Calculated properties

r²SCAN+rVV10 gives a neutral C vacancy in C₇H₈O₂S in No. 14 (4e site (0.44, 0.54, 0.78), under C-rich conditions) a formation energy of 0.68 eV. r²SCAN with HSE06 band edges predicts that a F vacancy in MgF₂ (magnesium fluoride) in No. 60 (in the growth environment that most promotes this defect) has a formation energy (E_F = E_g/2) of -0.79 eV.